MgRbH2F (P4/mmm) by PBEsol+D4 => average volume per atom 13.3 A^3/atom
SnZnAgRu (F-43m) by optB88-vdW => average volume per atom 16.8 A^3/atom
BiTaBaO6 (P312) by PBEsol => hole effective mass mh* harmonically averaged over directions 2.072 m_e, G_VRH 32.04 GPa, Young's modulus E in the Hill approximation 84.88 GPa, elastic constant C11 176.0 GPa, elastic constant C12 98.97 GPa
TlMgRbF4 (I4mm), under biaxial strain of +1.2% in the (001) plane by r2SCAN => length of lattice vector a 4.079 angstrom, c lattice constant 13.91 angstrom, calculated density 5.599 g/cc, mean nearest-neighbour (NN) spacing 2.241 angstrom, smallest first-neighbour distance of thallium 2.854 angstrom, maximum first-shell bond length around thallium 2.976 angstrom